## free-standing (100) slab of monoclinic (P21/c) HfO2 with 6 cation layers, with 2 × (O replaced by NH) on each face per 27 Å² cell
r²SCAN+rVV10 results
remark: not checked against measurements
mean cation Bader charge in cation layer 1 (counted from the surface, mean of both faces): 2.51 e
mean cation Bader charge in cation layer 2 (counted from the surface, mean of both faces): 2.60 e
mean cation Bader charge in cation layer 3 (counted from the surface, mean of both faces): 2.65 e

## a free-standing (111) film of 5 cation layers cut from polar orthorhombic (Pca21) ZrO2, polar axis c, with 2 × (O replaced by 2 F) on each face per 46 Å² cell
r²SCAN+rVV10 results
remark: not checked against measurements; it may have no barrier to the lower form; only metastable
mean cation Bader charge in cation layer 1 (counted from the polarization's positive face): 2.70 e
mean cation Bader charge in cation layer 2 (counted from the polarization's positive face): 2.68 e
mean cation Bader charge in cation layer 3 (counted from the polarization's positive face): 2.68 e
mean cation Bader charge in cation layer 4 (counted from the polarization's positive face): 2.68 e
mean cation Bader charge in cation layer 5 (counted from the polarization's positive face): 2.71 e